Crystal	Symmetry	Method	Energy above hull [meV/atom]	Density [g/cm³]
NaCo3(HPO4)2(PO4)	C2/c	r²SCAN+U	0.0	3.77